First-principles data

Rb2HgBr (rubidium mercury bromide) (Cmcm, No. 63) was studied in r2SCAN+rVV10, where its EFG tensor eigenvalue V_zz for Hg equals 15.3 ×10²¹ V/m², its quadrupole asymmetry parameter for mercury equals 0.90, its magnitude of the Hg quadrupole coupling constant equals 143 MHz and its highest pure quadrupole resonance frequency of mercury equals 80.5 MHz.
Within HSE06+SOC, Al0.6875In0.3125N/GaN, strained to ZnO (0001) (remark: this method failed a lab check: barrier for holes) is found to have an E_v(Al0.6875In0.3125N) - E_v(GaN) of -0.244 eV.
zeta-Fe2C was studied in r2SCAN+SOC, where its Fe orbital magnetic moment (spin quantization axis along c) equals 0.044 μB and its orbital magnetic moment of iron with spins along the b axis equals 0.040 μB.
Within r2SCAN meta-GGA, ZrTi3Fe2 (P4/mmm) is found to have a mean spins by Hirshfeld partitioning (Fe) of 1.35 μB.
Within r2SCAN+U, MnPO4·H2O (C2/c) is found to have a Mn a-axis RMS displacement at 298 K of 0.071 angstrom, an RMS atomic displacement (Mn, b axis, 298 K) of 0.072 angstrom, a u_rms,∥c(Mn, 298 K) of 0.070 angstrom, a H a-axis RMS displacement at 298 K of 0.158 angstrom, an RMS atomic displacement (H, b axis, 298 K) of 0.158 angstrom and a u_rms,∥c(H, 298 K) of 0.158 angstrom.
The Mössbauer hyperfine parameters of 197Au in Ba2Rh3AuSn4 intermetallic (P-4m2, No. 115) was studied in r2SCAN meta-GGA, where its Au Mössbauer ΔE_Q equals 1.50 mm/s, its EFG tensor eigenvalue V_zz for Au equals 14.2 ×10²¹ V/m² and its quadrupole asymmetry parameter for gold equals 0.00.
Within HSE06 hybrid DFT, interstitial C in amorphous TeO2 (mean over sites) (remark: this method missed its lab check; a learned potential made the glass) is found to have a vertical charge transition level above the VBM, charge +2 to +3 of 0.30 eV and an E_c − E_vert(+2→+3) of 3.61 eV.
α-TiO was studied in r2SCAN+U, where its energy above hull (E_hull) equals 19 meV atom⁻¹ and its D_calc equals 4.77 g/cm3. In the lab, it shows a density of 4.93 g/cm³ (α, monoclinic, theoretical density).
ZrPd9Au2 intermetallic (P4/mmm, No. 123) was studied in r2SCAN meta-GGA, where its EFG tensor eigenvalue V_zz for Au equals 1.49 ×10²¹ V/m² and its quadrupole asymmetry parameter for gold equals 0.00.
cubic Cu3TaSe4(110)/tetragonal ScVO4(101) was studied in r2SCAN+rVV10, where its work of separation (WoS) equals 0.45 J/m2.
CrCoNi6 intermetallic (Amm2, No. 38) was studied in r2SCAN+SOC, where its m_orb(Co) for M ∥ a equals 0.084 μB.
A Nb-on-Li antisite (Nb_Li) in LiNb3O8 (lithium niobium oxide) (Cmcm, No. 63) was studied in HSE06 hybrid DFT, where its (3+/2+) CTL above the VBM equals 3.10 eV and its (3+/2+) CTL below the CBM equals 1.05 eV.